Calculated properties

amorphous Ta2O5 with 4.7 OH per nm², reaction [C6H6N]* + MoCl5 → Cl* + [C6H6N]MoCl4* at a full inhibitor layer of aniline (bound by aniline + OH* → C6H6N* + H2O; 3.9 per nm²), 1.27 nm² cell by optB88-vdW//r2SCAN+rVV10 (remark: not checked against measurements; in the adsorbed product the ligand only bridges to the surface; one patch of a glass that a learned potential made; the slab has a lower form) => reaction energy (from the separated reactants to the adsorbed products) -0.57 eV
reaction Ru(acac)2(CO)2* → Ru(CH3C(O)CHC(CH2)O)(acac)(CO)2* + H* on Ru(0001) precovered with 15.7 Si per nm², 1.59 nm² cell, acac: acetylacetonate by r2SCAN+rVV10//rev-vdW-DF2 (remark: this method puts whole depositions too far uphill; an adsorbed state may be short-lived; the search may have missed a lower arrangement of the layer) => reaction energy (each species adsorbed separately) -3.19 eV
reaction Ni(CH2CHCH)* → Ni* + CH2CHCH* on Ni-terminated δ-Ni2Si(100) (axes b < a < c) by RPBE//rev-vdW-DF2 (remark: this method puts whole depositions too far uphill) => reaction energy (each species adsorbed separately) 0.03 eV
Si(111) with one Cl bonded to every outermost Si atom, etch step (*Si)3SiCl + HF(g) → (*Si)2SiClF + *SiH (HF breaking the Si-Si back bond), in-plane supercell area: 1.15 nm2 by r2SCAN+rVV10 (remark: not checked against measurements; other bonds change too) => reaction energy (from the separated reactants to the product) 0.16 eV